According to HSE06 on r2SCAN geometries, an O atom (bonded to 2 In and 2 Ga; 2.48 Å from the defect) at an O vacancy holding one H (charge -1; as H on metal; the missing O was bonded to 1 In, 1 Ga and 1 Zn; nearest metals In at 1.8 Å, Zn at 1.9 Å, Ga at 2.1 Å, In at 2.7 Å and In at 3.5 Å) in InGaZnO₄ (amorphous) (remark: such values missed their lab check; a learned potential made the glass; it may ionize in a larger cell; metals trap two of the electrons, and in HSE06 such forms are almost never as stable as charge +1; the sign means little, as η is near 1) has a nuclear quadrupole coupling constant C_Q of ¹⁷O of 3.44 MHz.